Calculated properties

crystal  symmetry  case  functional  RMS displacement of Na along one axis at 298 K (r2SCAN) [Å]
NaAlTe₂  I4/mcm  element: Na  r²SCAN+rVV10, harmonic  0.228